DFT results

According to r2SCAN, BaCaMgN<sub>4</sub>W (I-4) has an aa component of the lattice thermal conductivity tensor at room temperature (BTE with r2SCAN force constants) of 5.22 W/m-K, a r2SCAN lattice thermal conductivity κ<sub>L</sub> in the b direction at room temperature from the phonon Boltzmann equation of 5.22 W/m-K, a κ<sub>L</sub> along c at room temperature (r2SCAN-BTE) of 3.21 W/m-K, a r2SCAN BTE mean free path Λ<sub>50</sub> at 50% thermal conductivity accumulation at room temperature of 44.0 nm, a lattice contribution to the thermal conductivity at room temperature (directional average, single isotope per element, r2SCAN + BTE) of 4.57 W/m-K and a Γ<sub>4ph</sub>/Γ<sub>total</sub> of heat-carrying phonons at room temperature (r2SCAN, BTE) of 5.3 %.
According to r2SCAN, AsBePSn (Cc) has an aa component of the lattice thermal conductivity tensor at room temperature (BTE with r2SCAN force constants) of 27.39 W/m-K, a r2SCAN lattice thermal conductivity κ<sub>L</sub> in the b direction at room temperature from the phonon Boltzmann equation of 28.19 W/m-K, a κ<sub>L</sub> along c at room temperature (r2SCAN-BTE) of 26.74 W/m-K, a r2SCAN BTE mean free path Λ<sub>50</sub> at 50% thermal conductivity accumulation at room temperature of 462.0 nm, a lattice contribution to the thermal conductivity at room temperature (directional average, single isotope per element, r2SCAN + BTE) of 29.83 W/m-K and a Γ<sub>4ph</sub>/Γ<sub>total</sub> of heat-carrying phonons at room temperature (r2SCAN, BTE) of 5.8 %.
At the r2SCAN level, O<sub>6</sub>Pt<sub>2</sub>Ti (Pnnm) shows an aa component of the lattice thermal conductivity tensor at room temperature (BTE with r2SCAN force constants) of 6.22 W/m-K, a r2SCAN lattice thermal conductivity κ<sub>L</sub> in the b direction at room temperature from the phonon Boltzmann equation of 7.36 W/m-K, a κ<sub>L</sub> along c at room temperature (r2SCAN-BTE) of 27.09 W/m-K, a r2SCAN BTE mean free path Λ<sub>50</sub> at 50% thermal conductivity accumulation at room temperature of 45.5 nm, a lattice contribution to the thermal conductivity at room temperature (directional average, single isotope per element, r2SCAN + BTE) of 13.63 W/m-K and a Γ<sub>4ph</sub>/Γ<sub>total</sub> of heat-carrying phonons at room temperature (r2SCAN, BTE) of 8.7 %.
At the r2SCAN level, CaO<sub>6</sub>Pt<sub>3</sub> (Immm) shows an aa component of the lattice thermal conductivity tensor at room temperature (BTE with r2SCAN force constants) of 12.94 W/m-K, a r2SCAN lattice thermal conductivity κ<sub>L</sub> in the b direction at room temperature from the phonon Boltzmann equation of 12.50 W/m-K, a κ<sub>L</sub> along c at room temperature (r2SCAN-BTE) of 10.56 W/m-K, a r2SCAN BTE mean free path Λ<sub>50</sub> at 50% thermal conductivity accumulation at room temperature of 65.1 nm, a lattice contribution to the thermal conductivity at room temperature (directional average, single isotope per element, r2SCAN + BTE) of 12.07 W/m-K and a Γ<sub>4ph</sub>/Γ<sub>total</sub> of heat-carrying phonons at room temperature (r2SCAN, BTE) of 7.3 %.
According to r2SCAN+rVV10, GaGe2SbTe6 (P312) has an aa component of the lattice thermal conductivity tensor at room temperature (BTE with r2SCAN force constants) of 1.53 W/m-K, a r2SCAN lattice thermal conductivity κ<sub>L</sub> in the b direction at room temperature from the phonon Boltzmann equation of 1.53 W/m-K, a κ<sub>L</sub> along c at room temperature (r2SCAN-BTE) of 0.68 W/m-K, a r2SCAN BTE mean free path Λ<sub>50</sub> at 50% thermal conductivity accumulation at room temperature of 40.0 nm, a lattice contribution to the thermal conductivity at room temperature (directional average, single isotope per element, r2SCAN + BTE) of 1.25 W/m-K and a Γ<sub>4ph</sub>/Γ<sub>total</sub> of heat-carrying phonons at room temperature (r2SCAN, BTE) of 6.0 %.
According to r2SCAN+rVV10, CdMg<sub>3</sub>Sb<sub>8</sub> (C222) has an aa component of the lattice thermal conductivity tensor at room temperature (BTE with r2SCAN force constants) of 2.89 W/m-K, a r2SCAN lattice thermal conductivity κ<sub>L</sub> in the b direction at room temperature from the phonon Boltzmann equation of 2.47 W/m-K, a κ<sub>L</sub> along c at room temperature (r2SCAN-BTE) of 1.56 W/m-K, a r2SCAN BTE mean free path Λ<sub>50</sub> at 50% thermal conductivity accumulation at room temperature of 59.8 nm, a lattice contribution to the thermal conductivity at room temperature (directional average, single isotope per element, r2SCAN + BTE) of 2.32 W/m-K and a Γ<sub>4ph</sub>/Γ<sub>total</sub> of heat-carrying phonons at room temperature (r2SCAN, BTE) of 11.5 %.
At the r2SCAN+rVV10 level, HNOSn (Pnma) shows an aa component of the lattice thermal conductivity tensor at room temperature (BTE with r2SCAN force constants) of 18.30 W/m-K, a r2SCAN lattice thermal conductivity κ<sub>L</sub> in the b direction at room temperature from the phonon Boltzmann equation of 41.13 W/m-K, a κ<sub>L</sub> along c at room temperature (r2SCAN-BTE) of 17.74 W/m-K, a r2SCAN BTE mean free path Λ<sub>50</sub> at 50% thermal conductivity accumulation at room temperature of 119.1 nm, a lattice contribution to the thermal conductivity at room temperature (directional average, single isotope per element, r2SCAN + BTE) of 26.98 W/m-K and a Γ<sub>4ph</sub>/Γ<sub>total</sub> of heat-carrying phonons at room temperature (r2SCAN, BTE) of 2.1 %.
At the r2SCAN level, YbVO<sub>4</sub> (ytterbium orthovanadate) (I4<sub>1</sub>/amd) (remark: without scattering by spins) shows an aa component of the lattice thermal conductivity tensor at room temperature (BTE with r2SCAN force constants) of 5.01 W/m-K, a r2SCAN lattice thermal conductivity κ<sub>L</sub> in the b direction at room temperature from the phonon Boltzmann equation of 5.01 W/m-K, a κ<sub>L</sub> along c at room temperature (r2SCAN-BTE) of 6.45 W/m-K, a lattice contribution to the thermal conductivity at room temperature (directional average, single isotope per element, r2SCAN + BTE) of 5.50 W/m-K and a largest eigenvalue of κ<sub>lat</sub> (r2SCAN, phonon BTE, T = 300 K) of 6.45 W/m-K.
According to r2SCAN, MgSiO3 post-perovskite (Cmcm) has an aa component of the lattice thermal conductivity tensor at room temperature (BTE with r2SCAN force constants) of 25.45 W/m-K, a r2SCAN lattice thermal conductivity κ<sub>L</sub> in the b direction at room temperature from the phonon Boltzmann equation of 9.96 W/m-K, a κ<sub>L</sub> along c at room temperature (r2SCAN-BTE) of 15.89 W/m-K, a r2SCAN BTE mean free path Λ<sub>50</sub> at 50% thermal conductivity accumulation at room temperature of 12.2 nm, a lattice contribution to the thermal conductivity at room temperature (directional average, single isotope per element, r2SCAN + BTE) of 17.43 W/m-K and a Γ<sub>4ph</sub>/Γ<sub>total</sub> of heat-carrying phonons at room temperature (r2SCAN, BTE) of 9.1 %. In experiments on MgSiO3 (enstatite, Pbca), the thermal conductivity is 4.5 W/(m K) (298 K, average of literature measurements, mostly 20-35 C) and the thermal conductivity is 4.34 W/(m K) (293 K).
According to r2SCAN, rock-salt ScN (Fm-3m) has an aa component of the lattice thermal conductivity tensor at room temperature (BTE with r2SCAN force constants) of 39.35 W/m-K, a r2SCAN lattice thermal conductivity κ<sub>L</sub> in the b direction at room temperature from the phonon Boltzmann equation of 39.35 W/m-K, a κ<sub>L</sub> along c at room temperature (r2SCAN-BTE) of 39.35 W/m-K, a r2SCAN BTE mean free path Λ<sub>50</sub> at 50% thermal conductivity accumulation at room temperature of 46.0 nm, a lattice contribution to the thermal conductivity at room temperature (directional average, single isotope per element, r2SCAN + BTE) of 39.36 W/m-K and a Γ<sub>4ph</sub>/Γ<sub>total</sub> of heat-carrying phonons at room temperature (r2SCAN, BTE) of 5.3 %. Measurements on it find a thermal conductivity of 27.9 W/(m K) (cubic).
According to r2SCAN, O<sub>6</sub>Si<sub>2</sub>Ti (C2/c) has an aa component of the lattice thermal conductivity tensor at room temperature (BTE with r2SCAN force constants) of 9.00 W/m-K, a r2SCAN lattice thermal conductivity κ<sub>L</sub> in the b direction at room temperature from the phonon Boltzmann equation of 9.04 W/m-K, a κ<sub>L</sub> along c at room temperature (r2SCAN-BTE) of 13.99 W/m-K, a r2SCAN BTE mean free path Λ<sub>50</sub> at 50% thermal conductivity accumulation at room temperature of 33.0 nm, a lattice contribution to the thermal conductivity at room temperature (directional average, single isotope per element, r2SCAN + BTE) of 10.72 W/m-K and a Γ<sub>4ph</sub>/Γ<sub>total</sub> of heat-carrying phonons at room temperature (r2SCAN, BTE) of 11.3 %.
According to r2SCAN, wadsleyite (Mg2SiO4) (Imma) has an aa component of the lattice thermal conductivity tensor at room temperature (BTE with r2SCAN force constants) of 24.45 W/m-K, a r2SCAN lattice thermal conductivity κ<sub>L</sub> in the b direction at room temperature from the phonon Boltzmann equation of 18.58 W/m-K, a κ<sub>L</sub> along c at room temperature (r2SCAN-BTE) of 17.80 W/m-K, a r2SCAN BTE mean free path Λ<sub>50</sub> at 50% thermal conductivity accumulation at room temperature of 67.6 nm, a lattice contribution to the thermal conductivity at room temperature (directional average, single isotope per element, r2SCAN + BTE) of 20.68 W/m-K and a Γ<sub>4ph</sub>/Γ<sub>total</sub> of heat-carrying phonons at room temperature (r2SCAN, BTE) of 3.0 %. Measurements on Mg2SiO4 (forsterite, Pnma) find a thermal conductivity of 3.3 W/(m K) (ceramic) and a thermal conductivity of 5.573 W/(m K).
According to r2SCAN, BaBi<sub>2</sub>O<sub>6</sub> (P-31m) has an aa component of the lattice thermal conductivity tensor at room temperature (BTE with r2SCAN force constants) of 4.95 W/m-K, a r2SCAN lattice thermal conductivity κ<sub>L</sub> in the b direction at room temperature from the phonon Boltzmann equation of 4.95 W/m-K, a κ<sub>L</sub> along c at room temperature (r2SCAN-BTE) of 2.60 W/m-K, a r2SCAN BTE mean free path Λ<sub>50</sub> at 50% thermal conductivity accumulation at room temperature of 21.8 nm, a lattice contribution to the thermal conductivity at room temperature (directional average, single isotope per element, r2SCAN + BTE) of 4.17 W/m-K and a Γ<sub>4ph</sub>/Γ<sub>total</sub> of heat-carrying phonons at room temperature (r2SCAN, BTE) of 6.5 %.
At the r2SCAN level, HfO<sub>4</sub>Pt (P2/m) shows an aa component of the lattice thermal conductivity tensor at room temperature (BTE with r2SCAN force constants) of 14.66 W/m-K, a r2SCAN lattice thermal conductivity κ<sub>L</sub> in the b direction at room temperature from the phonon Boltzmann equation of 34.95 W/m-K, a κ<sub>L</sub> along c at room temperature (r2SCAN-BTE) of 17.46 W/m-K, a r2SCAN BTE mean free path Λ<sub>50</sub> at 50% thermal conductivity accumulation at room temperature of 86.7 nm, a lattice contribution to the thermal conductivity at room temperature (directional average, single isotope per element, r2SCAN + BTE) of 22.49 W/m-K and a Γ<sub>4ph</sub>/Γ<sub>total</sub> of heat-carrying phonons at room temperature (r2SCAN, BTE) of 3.1 %.
According to r2SCAN, Ge<sub>3</sub>K<sub>4</sub>Pb (P-4b2) has an aa component of the lattice thermal conductivity tensor at room temperature (BTE with r2SCAN force constants) of 0.27 W/m-K, a r2SCAN lattice thermal conductivity κ<sub>L</sub> in the b direction at room temperature from the phonon Boltzmann equation of 0.27 W/m-K, a κ<sub>L</sub> along c at room temperature (r2SCAN-BTE) of 0.22 W/m-K, a r2SCAN BTE mean free path Λ<sub>50</sub> at 50% thermal conductivity accumulation at room temperature of 11.4 nm, a lattice contribution to the thermal conductivity at room temperature (directional average, single isotope per element, r2SCAN + BTE) of 0.25 W/m-K and a Γ<sub>4ph</sub>/Γ<sub>total</sub> of heat-carrying phonons at room temperature (r2SCAN, BTE) of 10.9 %.
According to r2SCAN, hexagonal gadolinium oxide (remark: without scattering by spins) has an aa component of the lattice thermal conductivity tensor at room temperature (BTE with r2SCAN force constants) of 5.08 W/m-K, a r2SCAN lattice thermal conductivity κ<sub>L</sub> in the b direction at room temperature from the phonon Boltzmann equation of 5.08 W/m-K, a κ<sub>L</sub> along c at room temperature (r2SCAN-BTE) of 4.82 W/m-K, a lattice contribution to the thermal conductivity at room temperature (directional average, single isotope per element, r2SCAN + BTE) of 5.01 W/m-K and a largest eigenvalue of κ<sub>lat</sub> (r2SCAN, phonon BTE, T = 300 K) of 5.08 W/m-K. When Gd2O3 (Ia-3) is measured, the thermal conductivity is 0.1 W/(cm K).
According to r2SCAN, In<sub>6</sub>O<sub>12</sub>W (R-3) has an aa component of the lattice thermal conductivity tensor at room temperature (BTE with r2SCAN force constants) of 3.23 W/m-K, a r2SCAN lattice thermal conductivity κ<sub>L</sub> in the b direction at room temperature from the phonon Boltzmann equation of 3.23 W/m-K, a κ<sub>L</sub> along c at room temperature (r2SCAN-BTE) of 4.06 W/m-K, a r2SCAN BTE mean free path Λ<sub>50</sub> at 50% thermal conductivity accumulation at room temperature of 37.0 nm, a lattice contribution to the thermal conductivity at room temperature (directional average, single isotope per element, r2SCAN + BTE) of 3.51 W/m-K and a Γ<sub>4ph</sub>/Γ<sub>total</sub> of heat-carrying phonons at room temperature (r2SCAN, BTE) of 7.1 %.
At the r2SCAN level, Cs<sub>2</sub>CuNbTe<sub>4</sub> (Fddd) shows an aa component of the lattice thermal conductivity tensor at room temperature (BTE with r2SCAN force constants) of 0.79 W/m-K, a r2SCAN lattice thermal conductivity κ<sub>L</sub> in the b direction at room temperature from the phonon Boltzmann equation of 0.33 W/m-K, a κ<sub>L</sub> along c at room temperature (r2SCAN-BTE) of 0.20 W/m-K, a r2SCAN BTE mean free path Λ<sub>50</sub> at 50% thermal conductivity accumulation at room temperature of 9.5 nm, a lattice contribution to the thermal conductivity at room temperature (directional average, single isotope per element, r2SCAN + BTE) of 0.44 W/m-K and a Γ<sub>4ph</sub>/Γ<sub>total</sub> of heat-carrying phonons at room temperature (r2SCAN, BTE) of 16.4 %.
According to r2SCAN+rVV10, Ga<sub>2</sub>InN<sub>3</sub> (Cmc2<sub>1</sub>) has an aa component of the lattice thermal conductivity tensor at room temperature (BTE with r2SCAN force constants) of 64.16 W/m-K, a r2SCAN lattice thermal conductivity κ<sub>L</sub> in the b direction at room temperature from the phonon Boltzmann equation of 68.65 W/m-K, a κ<sub>L</sub> along c at room temperature (r2SCAN-BTE) of 70.80 W/m-K, a r2SCAN BTE mean free path Λ<sub>50</sub> at 50% thermal conductivity accumulation at room temperature of 419.5 nm, a lattice contribution to the thermal conductivity at room temperature (directional average, single isotope per element, r2SCAN + BTE) of 71.85 W/m-K and a Γ<sub>4ph</sub>/Γ<sub>total</sub> of heat-carrying phonons at room temperature (r2SCAN, BTE) of 3.5 %.
At the r2SCAN+rVV10 level, Mg2HgCdSe4 (I-42m) shows an aa component of the lattice thermal conductivity tensor at room temperature (BTE with r2SCAN force constants) of 2.21 W/m-K, a r2SCAN lattice thermal conductivity κ<sub>L</sub> in the b direction at room temperature from the phonon Boltzmann equation of 2.21 W/m-K, a κ<sub>L</sub> along c at room temperature (r2SCAN-BTE) of 1.28 W/m-K, a r2SCAN BTE mean free path Λ<sub>50</sub> at 50% thermal conductivity accumulation at room temperature of 14.8 nm, a lattice contribution to the thermal conductivity at room temperature (directional average, single isotope per element, r2SCAN + BTE) of 1.93 W/m-K and a Γ<sub>4ph</sub>/Γ<sub>total</sub> of heat-carrying phonons at room temperature (r2SCAN, BTE) of 27.1 %.
At the r2SCAN level, delta-strontium metasilicate shows an aa component of the lattice thermal conductivity tensor at room temperature (BTE with r2SCAN force constants) of 2.24 W/m-K, a r2SCAN lattice thermal conductivity κ<sub>L</sub> in the b direction at room temperature from the phonon Boltzmann equation of 2.40 W/m-K, a κ<sub>L</sub> along c at room temperature (r2SCAN-BTE) of 2.28 W/m-K, a r2SCAN BTE mean free path Λ<sub>50</sub> at 50% thermal conductivity accumulation at room temperature of 31.2 nm, a lattice contribution to the thermal conductivity at room temperature (directional average, single isotope per element, r2SCAN + BTE) of 2.44 W/m-K and a Γ<sub>4ph</sub>/Γ<sub>total</sub> of heat-carrying phonons at room temperature (r2SCAN, BTE) of 6.2 %.
According to r2SCAN+rVV10, CaNd2Te4 (I-42d) has an aa component of the lattice thermal conductivity tensor at room temperature (BTE with r2SCAN force constants) of 0.82 W/m-K, a r2SCAN lattice thermal conductivity κ<sub>L</sub> in the b direction at room temperature from the phonon Boltzmann equation of 0.82 W/m-K, a κ<sub>L</sub> along c at room temperature (r2SCAN-BTE) of 0.83 W/m-K, a r2SCAN BTE mean free path Λ<sub>50</sub> at 50% thermal conductivity accumulation at room temperature of 8.1 nm, a lattice contribution to the thermal conductivity at room temperature (directional average, single isotope per element, r2SCAN + BTE) of 0.83 W/m-K and a four-phonon contribution to the total scattering rate of heat-carrying phonons at room temperature (dispersion-corrected r2SCAN) of 11 %.
According to r2SCAN, LuCuZnAs2 (P2/m) (remark: without scattering by electrons) has an aa component of the lattice thermal conductivity tensor at room temperature (BTE with r2SCAN force constants) of 3.02 W/m-K, a r2SCAN lattice thermal conductivity κ<sub>L</sub> in the b direction at room temperature from the phonon Boltzmann equation of 3.00 W/m-K, a κ<sub>L</sub> along c at room temperature (r2SCAN-BTE) of 1.75 W/m-K, a lattice contribution to the thermal conductivity at room temperature (directional average, single isotope per element, r2SCAN + BTE) of 2.59 W/m-K and a largest eigenvalue of κ<sub>lat</sub> (r2SCAN, phonon BTE, T = 300 K) of 3.02 W/m-K.
At the r2SCAN level, Ca6GeO8 (Fm-3m) shows an aa component of the lattice thermal conductivity tensor at room temperature (BTE with r2SCAN force constants) of 8.71 W/m-K, a r2SCAN lattice thermal conductivity κ<sub>L</sub> in the b direction at room temperature from the phonon Boltzmann equation of 8.71 W/m-K, a κ<sub>L</sub> along c at room temperature (r2SCAN-BTE) of 8.71 W/m-K, a r2SCAN BTE mean free path Λ<sub>50</sub> at 50% thermal conductivity accumulation at room temperature of 50.2 nm, a lattice contribution to the thermal conductivity at room temperature (directional average, single isotope per element, r2SCAN + BTE) of 8.83 W/m-K and a Γ<sub>4ph</sub>/Γ<sub>total</sub> of heat-carrying phonons at room temperature (r2SCAN, BTE) of 3.4 %.